At the PBEsol+SOC level, the (010) surface of NbW [Cmmm] (11.4 Å film) shows a DOS near EF (about ±0.2 eV) of 0.862 states/eV per atom. At the optB88-vdW level, the (110) surface of Al2MnCu [P4/mmm] (8.0 Å film) shows a DOS near EF (about ±0.2 eV) of 0.590 states/eV per atom, a spin polarization near the Fermi level of -12.91 % and a maximum site-projected spin moment of 3.022 μ_B. At the revPBE level, the (11-20) surface of NbP [P-6m2] (11.5 Å film) shows a DOS near EF (about ±0.2 eV) of 0.494 states/eV per atom. According to WC, N1 Ru2 [R-3m] has a DOS near EF (about ±0.2 eV) of 1.002 states/eV per atom and a Fermi-surface average of vF of 4.627 10⁵ m/s. At the GGA-PBE level, a C3 Nb1 Ta2(110) slab [I4/mmm] (9.0 Å thick film) shows a DOS near EF (about ±0.2 eV) of 0.368 states/eV per atom. At the GGA-PBEsol level, a Hf1 N4 Ti2 Zr1(11-20) slab [R-3m] (6.3 Å thick film) shows a DOS near EF (about ±0.2 eV) of 0.537 states/eV per atom. At the GGA-PBEsol level, a (110) film of tantalum carbide (TaC) (thickness ~8 Å, Zr replacing the outermost Ta atoms) shows a DOS near EF (about ±0.2 eV) of 0.257 states/eV per atom. According to vdW-DF-cx, a sheet of Mo1 Re1 S4 [Cm] (layer number N = 1) has a DOS near EF (about ±0.2 eV) of 0.505 states/eV per atom. According to BLYP, Pt1 Rh1 [R-3m] has a DOS near EF (about ±0.2 eV) of 1.798 states/eV per atom and a Fermi-surface average of vF of 4.044 10⁵ m/s. According to GGA-PBE, Fe3 Mn1 [Cmmm] has a DOS near EF (about ±0.2 eV) of 1.028 states/eV per atom, a Fermi-surface average of vF of 3.012 10⁵ m/s, a spin polarization near the Fermi level of 46.04 % and a maximum site-projected spin moment of 2.296 μ_B. According to GGA-PBEsol, an Ag1 Hf1 Ti1(100) slab [I4mm] (4.6 Å thick film) has a DOS near EF (about ±0.2 eV) of 1.470 states/eV per atom. At the LDA (VWN) level, a Mo1 W1(001) slab [Imma] (8.9 Å thick film) shows a DOS near EF (about ±0.2 eV) of 0.868 states/eV per atom. At the GGA-PBEsol level, Ag1 Ca1 [Cmcm] shows a DOS near EF (about ±0.2 eV) of 0.580 states/eV per atom and a Fermi-surface average of vF of 5.399 10⁵ m/s. According to GGA-PBE, a (100) slab of indium bismuthide (InBi) [P4/nmm] (14.9 Å thick film) (remark: doubtful) has a DOS near EF (about ±0.2 eV) of 0.438 states/eV per atom. At the GGA-PBE level, a Mn1 Nb1 O4(100) slab [I-4m2] (5.9 Å thick film) shows a DOS near EF (about ±0.2 eV) of 0.142 states/eV per atom and a spin polarization near the Fermi level of 99.96 %. According to DFT-LDA, a (100) slab of titanium monosilicide (TiSi) [Cmmm] (5.4 Å thick film) has a DOS near EF (about ±0.2 eV) of 0.978 states/eV per atom. At the GGA-PBE level, the (010) surface of HfZr2CN2 [Imm2] (9.2 Å film) shows a DOS near EF (about ±0.2 eV) of 0.231 states/eV per atom. According to GGA-PBEsol, an Ag1 Au1(010) slab [Pmmn] (10.1 Å thick film) has a DOS near EF (about ±0.2 eV) of 0.275 states/eV per atom. According to DFT-LDA, C49 titanium disilicide [Cmcm] has a DOS near EF (about ±0.2 eV) of 0.265 states/eV per atom. According to PBE+D3(BJ), a sheet of S4 Ta1 W1 [Pmma] (4-layer stack) has a DOS near EF (about ±0.2 eV) of 0.436 states/eV per atom. According to revPBE, the (110) surface of Fe2CoNi [P4/mmm] (6.2 Å film) has a DOS near EF (about ±0.2 eV) of 0.824 states/eV per atom, a spin polarization near the Fermi level of -52.13 % and a maximum site-projected spin moment of 3.065 μ_B. At the DFT-LDA level, a sheet of Te4 Ti1 Zr1 [P2/m] (layer number N = 1) (remark: doubtful) shows a DOS near EF (about ±0.2 eV) of 0.351 states/eV per atom. According to WC, a 4H hexagonal silver(0001) slab (16.9 Å thick film) has a DOS near EF (about ±0.2 eV) of 0.295 states/eV per atom. At the vdW-DF-cx level, a Ni1 Pt1 Zn2(110) slab [Pmmm] (6.4 Å thick film) shows a DOS near EF (about ±0.2 eV) of 0.490 states/eV per atom.